Formula	Symmetry	Case	Method	Remark	Result	expt.
rhombohedral TiCl3	#148	at 3 GPa	DFT (r2SCAN)	-	density of states N(E) averaged over approximately E_F ± 0.2 eV 0.679 states/eV per atom; spin polarization P close to the Fermi level 100 %; largest local spin magnetic moment μ_spin 0.825 μ_B	-
Al4Si	I4/m	-	DFT (r2SCAN)	-	density of states N(E) averaged over approximately E_F ± 0.2 eV 0.372 states/eV per atom	-
orthorhombic AlCuAu	#40	-	DFT (PBEsol)	-	density of states N(E) averaged over approximately E_F ± 0.2 eV 0.274 states/eV per atom; isotropic shear modulus μ (Hill approximation) 41.24 GPa; Hill-averaged Young's modulus 113.4 GPa; ħω_p (directional average) 7.233 eV; (ρλ)_avg over directions 9.913 10⁻¹⁶ Ω m²; polycrystalline Poisson's ratio ν (Hill average) 0.375	-
tetragonal Zn2AgTa	#99	-	DFT (r2SCAN)	-	density of states N(E) averaged over approximately E_F ± 0.2 eV 0.296 states/eV per atom; average v_F 7.428 10⁵ m/s; ħω_p (directional average) 5.472 eV; basal-plane Drude plasma energy ħω_p 5.956 eV; intraband plasma frequency ω_p (E ∥ c) 4.346 eV; (ρλ)_avg over directions 13.42 10⁻¹⁶ Ω m²	-
orthorhombic Al2AgBaSi	#44	on the lattice of BaMgAl2Si	DFT (r2SCAN)	-	density of states N(E) averaged over approximately E_F ± 0.2 eV 0.303 states/eV per atom	-
hexagonal Al3PdZr3Ge2	#189	-	HSE12s	-	density of states N(E) averaged over approximately E_F ± 0.2 eV 0.544 states/eV per atom	-
orthorhombic Ag3H2F	#71	at 1.5 GPa	hybrid DFT (HSE06)	-	density of states N(E) averaged over approximately E_F ± 0.2 eV 0.033 states/eV per atom	-
orthorhombic AlGaHfTi	#47	-	HISS	-	density of states N(E) averaged over approximately E_F ± 0.2 eV 0.427 states/eV per atom; average v_F 5.920 10⁵ m/s; isotropic shear modulus μ (Hill approximation) 85.13 GPa; Hill-averaged Young's modulus 207.6 GPa; polycrystalline Poisson's ratio ν (Hill average) 0.219; v_L (polycrystal) 5.498 km/s	-
orthorhombic SiWO5	#38	-	hybrid DFT (HSE06)	-	density of states N(E) averaged over approximately E_F ± 0.2 eV 0.081 states/eV per atom	-
Cu2In	C2/c	-1.2% biaxial strain in the (010) plane	PBEsol+D3(BJ)	-	density of states N(E) averaged over approximately E_F ± 0.2 eV 0.286 states/eV per atom	-
cubic Ta4ScHf	#216	-	r²SCAN+rVV10+SOC	-	density of states N(E) averaged over approximately E_F ± 0.2 eV 2.098 states/eV per atom	-
tetragonal PdHf5	#123	-	DFT (r2SCAN)	-	density of states N(E) averaged over approximately E_F ± 0.2 eV 0.983 states/eV per atom; isotropic shear modulus μ (Hill approximation) 50.57 GPa; Hill-averaged Young's modulus 132.8 GPa; elastic stiffness c11 203.4 GPa; elastic stiffness c12 53.22 GPa; elastic stiffness c13 102.4 GPa	-
tetragonal PdAuLaGe2	#119	-	PBEsol+SOC	-	density of states N(E) averaged over approximately E_F ± 0.2 eV 0.385 states/eV per atom	-
cubic InRu2Ti	#225	-	rSCAN	-	density of states N(E) averaged over approximately E_F ± 0.2 eV 0.962 states/eV per atom; average v_F 2.884 10⁵ m/s	-
orthorhombic TiPTe	#71	-	DFT (PBEsol)	-	density of states N(E) averaged over approximately E_F ± 0.2 eV 0.110 states/eV per atom; isotropic shear modulus μ (Hill approximation) 87.74 GPa; Hill-averaged Young's modulus 206.3 GPa; polycrystalline Poisson's ratio ν (Hill average) 0.176; v_L (polycrystal) 5.957 km/s; polycrystalline shear wave velocity 3.737 km/s	-
PdTeSe4	C2/m	-	r²SCAN+rVV10	-	density of states N(E) averaged over approximately E_F ± 0.2 eV 0.253 states/eV per atom; isotropic shear modulus μ (Hill approximation) 13.97 GPa; Hill-averaged Young's modulus 37.12 GPa; polycrystalline Poisson's ratio ν (Hill average) 0.329	-
Cu2NiO2	P-3m1	-	DFT (LDA)	-	density of states N(E) averaged over approximately E_F ± 0.2 eV 0.531 states/eV per atom; spin polarization P close to the Fermi level 54.51 %; largest local spin magnetic moment μ_spin 0.782 μ_B	-
tetragonal Mo2W4VTa	#115	-	r²SCAN+D3(BJ)	-	density of states N(E) averaged over approximately E_F ± 0.2 eV 0.393 states/eV per atom	-
VPt3	Pm-3m	-	r²SCAN+SOC	-	density of states N(E) averaged over approximately E_F ± 0.2 eV 0.918 states/eV per atom; largest local spin magnetic moment μ_spin 1.681 μ_B; maximum absolute m_orb over all atomic sites 0.049 μ_B	VPt3 (phase not stated): ordered moment = 1 μB (for V, 1.7 K, atomically ordered)
monoclinic V2WS5Te	#8	-	rVV10	-	density of states N(E) averaged over approximately E_F ± 0.2 eV 0.540 states/eV per atom; spin polarization P close to the Fermi level 11.81 %; largest local spin magnetic moment μ_spin 0.619 μ_B	-
cubic ZnPtAgMg	#216	-	DFT (LDA)	-	density of states N(E) averaged over approximately E_F ± 0.2 eV 0.304 states/eV per atom; average v_F 10.81 10⁵ m/s	-
tetragonal LiPd2Pt	#123	-	WC	-	density of states N(E) averaged over approximately E_F ± 0.2 eV 0.802 states/eV per atom; average v_F 3.764 10⁵ m/s	-
tetragonal Al2Ru3W	#123	+1% biaxial strain in the (100) plane	hybrid DFT (HSE06)	-	density of states N(E) averaged over approximately E_F ± 0.2 eV 0.288 states/eV per atom; average in-plane stress (tensile positive) 3.842 GPa	-
B2 AlRu	-	-3.6% uniaxial strain along [001], other dimensions held	rev-vdW-DF2	-	density of states N(E) averaged over approximately E_F ± 0.2 eV 0.749 states/eV per atom; average v_F 5.807 10⁵ m/s; ħω_p (directional average) 8.050 eV; basal-plane Drude plasma energy ħω_p 7.993 eV; intraband plasma frequency ω_p (E ∥ c) 8.162 eV; (ρλ)_avg over directions 5.457 10⁻¹⁶ Ω m²	-
YGaH6	R-3m	-	DFT (r2SCAN)	-	density of states N(E) averaged over approximately E_F ± 0.2 eV 0.068 states/eV per atom	-
CaCuPN	P4/nmm	-	DFT (r2SCAN)	-	density of states N(E) averaged over approximately E_F ± 0.2 eV 0.175 states/eV per atom	-
tetragonal In2AuBaGe	#107	-	DFT (r2SCAN)	-	density of states N(E) averaged over approximately E_F ± 0.2 eV 0.307 states/eV per atom; ħω_p (directional average) 4.337 eV; basal-plane Drude plasma energy ħω_p 4.969 eV; intraband plasma frequency ω_p (E ∥ c) 2.650 eV; (ρλ)_avg over directions 22.33 10⁻¹⁶ Ω m²; in-plane ρλ product 17.29 10⁻¹⁶ Ω m²	-
tetragonal V4N3	#139	-	r²SCAN+D3(BJ)-ATM+SOC	-	density of states N(E) averaged over approximately E_F ± 0.2 eV 0.560 states/eV per atom	-
NiAs-type SnPt	-	+1.5% biaxial strain in the (0001) plane, other dimensions held	DFT (LDA)	-	density of states N(E) averaged over approximately E_F ± 0.2 eV 0.394 states/eV per atom; average v_F 9.290 10⁵ m/s	-
tetragonal Ru2CaGeAs	#107	+1% biaxial strain in the (100) plane, other dimensions held	DFT (r2SCAN)	-	density of states N(E) averaged over approximately E_F ± 0.2 eV 0.512 states/eV per atom; ΔE vs. the undeformed cell 2.775 meV atom⁻¹; average in-plane stress (tensile positive) 2.411 GPa	-
rhombohedral Pt2Nb3Mo3	#155	-	DFT (r2SCAN)	doubtful: the average over energy may be far from the value at the Fermi level itself, and can even change the other way	density of states N(E) averaged over approximately E_F ± 0.2 eV 1.088 states/eV per atom	-
Sr2Zn3Al4Si	P-4m2	-	DFT (PBEsol)	-	density of states N(E) averaged over approximately E_F ± 0.2 eV 0.298 states/eV per atom	-